Computed values

At the HSE06 on r2SCAN+rVV10 geometries level, a single layer of SnS-type PbSnSeTe with Sn and Se in the upper sublayer and Pb and Te in the lower sublayer (uniform P reversal, clamped lattice) (remark: not checked against measurements; not at this method's own saddle) shows a switching barrier of 71.86 meV per 4-atom cell.